Calculated properties

compound & symmetry & functional & result \\
\hline
Li8Sb2Po & Immm & r²SCAN & mean Bader effective charge QB of Li 0.87 e; mean Bader effective charge QB of Sb -2.55 e; mean Bader effective charge QB of Po -1.83 e \\
Tl2Pt(CN)4 & P21/c & r²SCAN & stiffness coefficient c46 -1.2 GPa \\
TiCoNiGe & I-4m2 & r²SCAN & E_f -0.45 eV atom⁻¹ \\
NaEuIrH6 & F-43m & r²SCAN shifted to the HSE06 gap & absorption coefficient at 589 nm from direct transitions 15 per μm; ideal PCE at 0.5 μm absorber thickness (direct transitions only) 25.0 % \\